{"formula": "gas-phase reaction GaCl2(Me-amd) → GaCl(Me-amd) + Cl", "case": "Me-amd: N,N'-dimethylacetamidinato", "xc": "a collision-limit estimate on r²SCAN-D4//PBE0-D3(BJ)", "remark": "not checked against measurements", "log10 of an upper bound on the high-pressure rate constant in s⁻¹ (200 °C)": -30.8, "log10 of an upper bound on the high-pressure rate constant in s⁻¹ (300 °C)": -22.4, "log10 of an upper bound on the high-pressure rate constant in s⁻¹ (400 °C)": -16.6}
{"formula": "gas-phase reaction Ti(CH2Ph)(NMe2)3 → Ti(NMe2)3 + CH2Ph", "xc": "a collision-limit estimate on ωB97M-V//PBE0-D3(BJ)", "remark": "not checked against measurements; unsure, as CCSD(T) disagrees", "log10 of an upper bound on the high-pressure rate constant in s⁻¹ (200 °C)": -5.5, "log10 of an upper bound on the high-pressure rate constant in s⁻¹ (300 °C)": -1.0, "log10 of an upper bound on the high-pressure rate constant in s⁻¹ (400 °C)": 2.1}
{"formula": "gas-phase reaction [PbCl2]2 → 2 PbCl2", "xc": "a collision-limit estimate on PBE0-D3(BJ)", "remark": "not checked against measurements", "log10 of an upper bound on the high-pressure rate constant in s⁻¹ (200 °C)": 4.4, "log10 of an upper bound on the high-pressure rate constant in s⁻¹ (300 °C)": 6.8, "log10 of an upper bound on the high-pressure rate constant in s⁻¹ (400 °C)": 8.6}
{"formula": "gas-phase reaction [Ga(NMe2)3]2 → 2 Ga(NMe2)3", "xc": "a collision-limit estimate on ωB97M(2)//PBE0-D3(BJ)", "remark": "not checked against measurements", "log10 of an upper bound on the high-pressure rate constant in s⁻¹ (200 °C)": 2.5, "log10 of an upper bound on the high-pressure rate constant in s⁻¹ (300 °C)": 5.5, "log10 of an upper bound on the high-pressure rate constant in s⁻¹ (400 °C)": 7.7}
{"formula": "the gas-phase reaction Al(SiH3)3 → Al(SiH3)2 + SiH3", "xc": "a collision-limit estimate on PBE0-D3(BJ)", "remark": "not checked against measurements", "log10 of an upper bound on the high-pressure rate constant in s⁻¹ (200 °C)": -12.8, "log10 of an upper bound on the high-pressure rate constant in s⁻¹ (300 °C)": -7.5, "log10 of an upper bound on the high-pressure rate constant in s⁻¹ (400 °C)": -3.9}
{"formula": "gas-phase reaction BMe2(nPr) → BMe2 + nPr", "xc": "a collision-limit estimate on PBE0-D3(BJ)", "remark": "not checked against measurements", "log10 of an upper bound on the high-pressure rate constant in s⁻¹ (200 °C)": -24.7, "log10 of an upper bound on the high-pressure rate constant in s⁻¹ (300 °C)": -16.8, "log10 of an upper bound on the high-pressure rate constant in s⁻¹ (400 °C)": -11.4}
{"formula": "gas-phase reaction ZrMe(NMe2)3 → ZrMe(NMe2)2 + NMe2", "xc": "a collision-limit estimate on r²SCAN-D4//PBE0-D3(BJ)", "remark": "not checked against measurements", "log10 of an upper bound on the high-pressure rate constant in s⁻¹ (200 °C)": -18.4, "log10 of an upper bound on the high-pressure rate constant in s⁻¹ (300 °C)": -11.6, "log10 of an upper bound on the high-pressure rate constant in s⁻¹ (400 °C)": -6.9}
{"formula": "gas-phase reaction [Be(OtBu)2]2 → 2 Be(OtBu)2", "xc": "a collision-limit estimate on r²SCAN-D4//PBE0-D3(BJ)", "remark": "not checked against measurements", "log10 of an upper bound on the high-pressure rate constant in s⁻¹ (200 °C)": -3.2, "log10 of an upper bound on the high-pressure rate constant in s⁻¹ (300 °C)": 1.2, "log10 of an upper bound on the high-pressure rate constant in s⁻¹ (400 °C)": 4.3}